DFT results

* interstitial H in amorphous In2O3: HISS (remark: a learned potential made the glass; not checked against measurements) σ of the lowest one-hop proton barrier to another O over sites, charge +1 0.20 eV
* O vacancy holding one H in amorphous In-Zn oxide (In:Zn = 1:5): DD-PBE0 (remark: a learned potential made the glass; not checked against measurements) spread (1σ) over sites in the smallest single-hop diffusion barrier of H among the cations, charge state +1 0.62 eV
* H interstitial in an amorphous Ga-Zn mixed oxide (Ga:Zn = 1:2 by moles of metal): HSE06 (relaxed in HSE06) (remark: a learned potential made the glass; not checked against measurements) σ of the lowest one-hop proton barrier to another O over sites, charge +1 0.21 eV
* oxygen vacancy in amorphous mixed In–Ga oxide, metal ratio In:Ga = 2:1: HISS (remark: a learned potential made the glass; not checked against measurements) σ(Em,min) over sites, single vacancy hop, q = +2 0.43 eV
* oxygen vacancy occupied by one hydrogen atom in low-density amorphous InGaZnO4 (ρ = 5.53 g/cm³): DD-PBE0 (remark: a learned potential made the glass; not checked against measurements) spread (1σ) over sites in the smallest single-hop diffusion barrier of H among the cations, charge state +1 0.86 eV, σ_sites of the minimum single-hop barrier for H moving from a metal to a hydroxyl, q = +1 0.24 eV
* O vacancy occupied by two H in amorphous In-Ga-Zn oxide with In:Ga:Zn = 3:2:1: HSE (remark: a learned potential made the glass; not checked against measurements; in r2SCAN it would probably ionise first at some sites) spread (1σ) over sites in the smallest single-hop diffusion barrier of H among the cations, charge state 0 0.33 eV, site-to-site standard deviation of the lowest single-hop barrier from two metal-bound H atoms to one metal-bound H and a hydroxyl group in charge state 0 0.50 eV
* H interstitial in an amorphous In-Ga mixed oxide (In:Ga = 1:5 by moles of metal): DD-PBE0 (remark: a learned potential made the glass; not checked against measurements; a larger cell would probably lower r2SCAN's barrier at some sites) σ_sites of the minimum single-hop barrier for H moving from a metal to a hydroxyl, q = -1 0.32 eV
* H interstitial in an amorphous In-Zn mixed oxide (In:Zn = 1:3 by moles of metal): HSE06 (relaxed in HSE06) (remark: a learned potential made the glass; not checked against measurements; only 7 of 28 sites gave a value; in r2SCAN it would probably ionise first at some sites; a larger cell would probably lower r2SCAN's barrier at most sites) σ_sites of the minimum single-hop barrier for H moving from a metal to a hydroxyl, q = -1 0.38 eV
* O vacancy occupied by two H in amorphous In-Ga-Zn oxide with In:Ga:Zn = 1:4:1: HSE06 (relaxed in HSE06) (remark: a learned potential made the glass; not checked against measurements) spread (1σ) over sites in the smallest single-hop diffusion barrier of H among the cations, charge state 0 0.34 eV, site-to-site standard deviation of the lowest single-hop barrier from two metal-bound H atoms to one metal-bound H and a hydroxyl group in charge state 0 0.44 eV, standard deviation across sites of the lowest single-step barrier for H2 formation from two metal-bound H atoms in charge state 0 0.14 eV
* H interstitial in amorphous In-Ga-Zn-O (In:Ga:Zn = 2:1:2): HSE06 (relaxed in HSE06) (remark: a learned potential made the glass; not checked against measurements; in r2SCAN it would probably ionise first at some sites) spread (1σ) over sites in the smallest single-hop diffusion barrier of H among the cations, charge state -1 0.30 eV
* V_O+2H complex in a-InZnO (In:Zn = 1:1): HSE (remark: a learned potential made the glass; not checked against measurements; a larger cell would probably lower r2SCAN's barrier at most sites) standard deviation across sites of the lowest single-step barrier for H2 formation from two metal-bound H atoms in charge state 0 0.11 eV, site-to-site standard deviation of the lowest single-hop barrier from two metal-bound H atoms to one metal-bound H and a hydroxyl group in charge state 0 0.63 eV
* V_O in a-In-Ga-Zn-O (In:Ga:Zn = 2:1:1): r²SCAN (remark: a learned potential made the glass; not checked against measurements) σ(Em,min) over sites, single vacancy hop, q = +2 0.27 eV